Computed values

crystal	space group	system	theory	remark	result
α-cristobalite SiO2(101) with a single-silanol density of 4.9 nm⁻²	-	band of the rock of CH3 bonded to two Al (the lower in wavenumber of 2 such; one mode per cell) at the reacting site after the step O-SiMe3* + Al2Me6 → O-Al2Me5* + SiMe4 (earlier: SiMe3(NMe2) binds at O-H and loses NMe2 as HNMe2), 1.6 nm² cell	DFT-PBEsol	not checked against measurements; the product may have lower forms; rough, from few k-points	in-plane IR intensity per cell (x + y) 52 km/mol
PFO adsorbed on the Co(0001) surface	-	-	r²SCAN+rVV10//rev-vdW-DF2	the same calculation in rev-vdW-DF2 missed its lab check	energy of formation from H2O(g), PH3(g), HF(g) and H2(g) -1.93 eV
aqueous-phase Si-N cleavage by HF + HCl in Si(NH2)(OH)2-NH2 (SiN cluster model)	-	3 further explicit waters, etchant at 1 mol/L, its parts already together, associative path	LC-ωPBE-D3(BJ)/SMD//B3LYP-D4	this method missed its lab check	relative Gibbs energy of the pre-reactive complex (25 °C, separated reactants as zero) -36.3 kJ/mol; G_rel of the Si–F bond-forming, H-transfer transition state TS1 (25 °C, zero at separated reactants) -14.0 kJ/mol; G_rel of the 1st intermediate (adduct, T = 25 °C, referenced to separated reactants) -58.5 kJ/mol; free energy at 25 °C of the second activated complex (2 hydrogen transfers) relative to the sum of the individual reactant free energies -49.9 kJ/mol; Gibbs free energy change from the separated reactants to the second intermediate, an adduct, at 25 °C -52.4 kJ/mol; Gibbs free energy change at 25 °C from the separated reactants to the third transition state (3 H transfers) -47.3 kJ/mol
amorphous In-Ga-Zn oxide (In:Ga:Zn = 1:4:1)	-	O atom (bonded to 1 In, 1 Ga and 1 Zn; 3.29 Å from the defect) at an O vacancy holding one H (charge -1; as H on metal; the missing O was bonded to 1 In and 2 Ga; nearest metals Ga at 1.8 Å, Ga at 2.0 Å, In at 2.5 Å, Zn at 3.3 Å and Ga at 3.4 Å)	DFT-r2SCAN	not checked against measurements; a learned potential made the glass; it may ionize in a larger cell; metals trap two of the electrons, and in HSE06 such forms are almost never as stable as charge +1; without the cell's charged background, about 0.2 eV higher per unit of positive charge; with the core hole its sign may differ	initial-state ΔBE(O 1s) vs. the O mean in the defect-free film -0.83 eV; initial-state O 1s core-level shift (CLS) from the same atom's binding energy in the pristine structure -0.23 eV
OsAl	#221	isolated [110] nanowire with a diameter of 0.99 nm, made, 24 atoms per repeat, as Al12Os12	PBEsol on rescaled r²SCAN geometries	this method missed its lab check on elements' work functions; partly reconstructed from the ideal cut	work function 4.49 eV
bare Ge(100) in the p(2×2) buckled-dimer reconstruction	-	surface Ge atom (bonded to 3 Ge, and to Cl of the adsorbate; 0.7 Å below the adsorbate-free surface's top heavy atom) beside intact adsorbed TaCl5, coverage 0.78 per nm²	r²SCAN on r²SCAN+rVV10 geometries	-	ground-state Bader charge of Ge 0.28 e; QTAIM charge of Ge in the presence of the core hole, including the hole's charge 0.04 e
α-GaN	-	interstitial W, charge +1, spin 1/2, about Cs symmetry, nucleus: W with 3 N at 1.81 to 2.16 Å and 4 Ga at 2.34 to 2.71 Å, part of the defect and with the most spin	DFT-HSE06	transition-metal guests' couplings missed their lab check; the orbital term is left out, and may be large; the isotropic part lacks core polarization; in a test radical the isotropic part was over 25% off the all-electron value	dipolar hyperfine constant T(¹⁸³W) (A∥ = A_iso + 2T) 11.0 MHz
a-In-Zn-O (cation ratio In:Zn = 1:2)	-	O atom (bonded to 1 In and 3 Zn; 3.66 Å from the defect) at an O vacancy (charge +2; the missing O was bonded to 2 In and 2 Zn; nearest metals Zn at 2.2 Å, In at 2.5 Å, Zn at 2.6 Å, In at 2.6 Å and Zn at 3.3 Å)	HSE06 on r²SCAN geometries	such values missed their lab check; a learned potential made the glass	¹⁷O QCC (C_Q) 2.09 MHz
hydrogen interstitial defect in a-In-W-O, In/W = 5/1	-	165-atom sample no. 4, Fermi level at the conduction band minimum, against ½H2	DD-PBE0	a learned potential made the glass; the activation energy is too high, to judge by measurements on In-Ga-Zn oxides	formation plus migration energy for long-range diffusion, from the lowest-energy site, charge state +1 0.70 eV
initially bare Mo(100), then modified (added N: 1.3 per nm²)	-	recoil ejection of Mo from the surface, kick along the outward normal to the Mo atom, which has 9 Mo-Mo and 1 Mo-N bonds to the surface and lies 0.60 Å below the highest atom, 0.79 nm² cell at 0 K	RPBE on r²SCAN geometries	the same calculation in r2SCAN missed its lab check on differences between elements' cohesive energies	ΔE for removal of neutral Mo to infinity (all atoms frozen) 6.30 eV
the reaction Cu(C2H5)* + H* → Cu* + C2H6* on Al/Cu-terminated θ-CuAl2(101)	-	-	rev-vdW-DF2	this method missed its lab check	activation energy relative to the separately adsorbed reactants 1.04 eV
gaseous RuO(CH3CH(CH3)O)F3	-	-	ωB97M-V//ωB97X-D3(BJ)	-	relative energy of the triplet state (singlet taken as zero) 32.7 kJ/mol